First-principles data

Compound  System  Theory  Remark  Change of the net moment by a vacancy [μB]
double perovskite Ba2ZnMoO6  neutral v_O defect  DFT (r2SCAN)  unsure  0.00